V2Mo3 (space group R-3m) was studied in DFT-HSE06, where its bulk modulus B_0 equals 256 GPa.
intermetallic Ti4TaAg3Al2 (space group P4mm, no. 99) was studied in DFT-PBEsol, where its bulk modulus B_0 equals 134 GPa.
Within DFT-r2SCAN, InAl4Sb5 (space group Imm2) (+3% biaxial strain in the (001) plane, other dimensions held) (remark: without LO-TO splitting) is found to have a maximum zone-center phonon frequency (no LO-TO splitting) of 298 cm^-1.
Within DFT-HSE06, RbMoTeO6 (space group P312, no. 149) (remark: doubtful: it includes the strain energy of another functional's geometry) is found to have a ΔE_f of -1.49 eV per atom.